First-principles data

Crystal & Case & Theory & Remark & Shortest bond from adsorbate Cl to surface Zr [Å] & Shortest bond from adsorbate Al to surface F [Å] & Largest change in Al-Cl bond length on adsorption [Å] \\
\hline
AlMe2Cl adsorbed on fluorinated monoclinic ZrO2(-111), with 18.0 F per nm² & associative (non-dissociative) adsorption at 0.75 nm⁻² & r2SCAN+rVV10 & the surface is metastable, as it has a lower form; at best metastable, as a reacted form is lower in r2SCAN+rVV10; a bond of the surface opens & 2.69 & 1.85 & 0.191 \\